r2SCAN+U run on Mg7NiO8 (P4/mmm), (201) surface, ending in half a plane of Mg2O2 over Mg2O2 and MgNiO2, from the bulk band edges finished: ionization energy = 5.18 eV